Simulation summary

ScAl2 (Fd-3m), freestanding 0.69 nm (100) film, 7 atomic layers, both faces Al-terminated, 300 K, current along the less conductive in-plane <110> axis / RPBE on rescaled r2SCAN geometries (remark: not checked against measurements; the relaxation wasn't fully converged; functionals differ widely on its moments) / conductance per unit width in the ballistic limit 3.17 G₀/nm / area-specific ballistic conductance G_bal/A 0.351 ×10¹⁵ S/m² / (G_bal/A)/(G_bal/A)_bulk 0.658 / relative conductivity σ/σ_bulk (constant-τ approximation, same τ for both) 0.490 / ratio of majority-spin to total ballistic conductance 55 %
amorphous In2O3, In atom (bonded to 6 O at 2.06 to 2.28 Å), defect-free, quenched sample 7 / LAK on r2SCAN geometries (remark: such values missed their lab check, which had only other elements; a learned potential made the glass) / quadrupole coupling constant C_Q of ¹¹⁵In -173 MHz
clean (10-10)-oriented GaN surface, W atom (bonded to 6 F, and to N of the surface) of intact adsorbed WF6, coverage 1.01 per nm² / PBEsol ΔSCF on r2SCAN+rVV10 geometries (remark: not checked against measurements; partly dissociated, with a bond stretched by over 18%; less sure, as electrons probably drifted into a level that the hole pulls down; less sure for a transition metal in a compound) / W 4f7/2 binding energy shift relative to W bonded to 6 F in gas-phase WF6 -4.29 eV
additional Cl atom in a-Al60Ti40, mean over cells, without zero-point energy / RPBE on rescaled r2SCAN geometries (remark: not checked against measurements; the chain of hops may not join up in DFT; for H in metallic glasses such barriers are mostly above the measured ones; a learned potential made the glass) / Ea for permeation from Cl2(g) per atom 1.66 eV